Simulation summary

Compound & System & Method & Remark & Result \\
\hline
the reaction Ta(CH3O)3(NH2)* → Ta(CH3OH)(CH3O)2(NH)* on N-terminated ε-TaN(10-11) & - & harmonic transition-state theory on r²SCAN+rVV10//rev-vdW-DF2 & the same calculation in rev-vdW-DF2 missed its lab check on barriers & log10 of the forward rate constant in s⁻¹ (200 °C) 1.8; log10 of the forward rate constant in s⁻¹ (300 °C) 3.9; log10 of the forward rate constant in s⁻¹ (400 °C) 5.3; log10 of the backward rate constant in s⁻¹ (300 °C) 10.2 \\
loss of one O atom from adsorbed CF$_{3}$C(O)O to the Ir(111) surface, leaving CF$_{3}$CO* and O* & - & harmonic transition-state theory on rev-vdW-DF2 & this method missed its lab check on barriers & log10 of the forward rate constant in s⁻¹ (200 °C) 0.3; log10 of the forward rate constant in s⁻¹ (300 °C) 2.5; log10 of the forward rate constant in s⁻¹ (400 °C) 4.0; log10 of the backward rate constant in s⁻¹ (300 °C, per site at unit coverages) 5.0 \\
dissociation of BHOC(CF$_{3}$)(CHC(CF$_{3}$)(O))* into hfac* and BH* on the Rh(211) surface & hfac: hexafluoroacetylacetonate & harmonic transition-state theory on optB88-vdW//rev-vdW-DF2 & the same calculation in rev-vdW-DF2 missed its lab check on barriers; further bonds break past the saddle & log10 of the forward rate constant in s⁻¹ (200 °C) 5.0; log10 of the forward rate constant in s⁻¹ (300 °C) 6.4; log10 of the forward rate constant in s⁻¹ (400 °C) 7.3; log10 of the backward rate constant in s⁻¹ (300 °C, per site at unit coverages) 7.8 \\
the reaction MoO(OH)F2* → MoOF2* + OH* on Mo(110) & - & harmonic transition-state theory on rev-vdW-DF2 & this method missed its lab check on barriers; the saddle has no imaginary mode on a rigid slab & log10 of the forward rate constant in s⁻¹ (200 °C) 9.1; log10 of the forward rate constant in s⁻¹ (300 °C) 9.9; log10 of the forward rate constant in s⁻¹ (400 °C) 10.4; log10 of the backward rate constant in s⁻¹ (300 °C, per site at unit coverages) 6.8 \\